Simulation summary

crystal	symmetry	method	states at the Fermi level [per eV per atom]
Cu4In3Sn	Pmm2	DFT-r2SCAN	0.30
cubic Ba2ScInO6	Fm-3m	DFT-r2SCAN	0.60
tetragonal BaMgAg2In	I-4m2	DFT-r2SCAN	0.54
rhombohedral MoGa12Al6	R-3	DFT-r2SCAN	0.35
tetragonal Tm2Re3Si5	P4/mnc	DFT-r2SCAN	0.36
orthorhombic Ba3In2Sn3	Cmcm	DFT-r2SCAN	0.23
hexagonal HfBe2	P6/mmm	DFT-r2SCAN	0.49
tetragonal VPd3Au12	P4/mmm	DFT-r2SCAN	0.48
tetragonal RaMgSi	P4/nmm	DFT-r2SCAN	0.089
NbS2	R-3m	r²SCAN+rVV10	0.62
orthorhombic BaMg2Ir	Cmcm	DFT-r2SCAN	0.56
monoclinic MnCu6Au2	C2/m	DFT-r2SCAN	0.32
tetragonal Ta3Ga	I-4	DFT-r2SCAN	0.71
tetragonal NbPt9Cu2	P4/mmm	DFT-r2SCAN	1.07
rhombohedral Ca4RhAu3	R-3m	DFT-r2SCAN	0.51
orthorhombic Cu5Sb2	Ibam	DFT-r2SCAN	0.30
monoclinic Ca2MgGa2	C2/m	DFT-r2SCAN	0.66
monoclinic Sr8RhPdAu2	P2/m	DFT-r2SCAN	0.62
Pd4PtCu5	P4/mmm	DFT-r2SCAN	0.68
orthorhombic PrCo2Al8	Pbam	DFT-r2SCAN	0.36
orthorhombic Zr2Ir3Al9	Cmcm	DFT-r2SCAN	0.10
LaAgIn6	Cmmm	DFT-r2SCAN	0.46
tetragonal MgNb4Pt5	P4/mmm	DFT-r2SCAN	0.40
cubic CaIn7	Fm-3m	DFT-r2SCAN	0.50